DFT results

- PtGa2Al6 (Immm): r2SCAN meta-GGA mean imaginary part of the interband dielectric function from 800 to 2500 nm 21